Calculated properties

tetragonal CsAuBr3 perovskite
functional: HSEsol
computed band gap: 1.21 eV
expt.: optical gap = 1.6 eV (distorted perovskite, optical reflectivity)